Simulation summary

crystal  symmetry  method  remark  energy of mixing from Y2O3 and In2O3 in the C2/m structure [meV/atom]
YIn5O9  Cm, no. 8  DFT-PBEsol  doubtful: the cell and its end members may not have kept one structure  -0.029